Simulation summary

crystal  system  theory  Bader charge of reacting Ga (TS) [e]  Bader charge of reacting N (TS) [e]  Bader charge of reacting Hf (TS) [e]  Bader charge of reacting Cl (TS) [e]
bare GaN(10-10)  reaction HfCl4 → HfCl3* + Cl* (dissociative adsorption), 0.99 nm² cell  r2SCAN+rVV10  1.67  -1.65  2.45  -0.64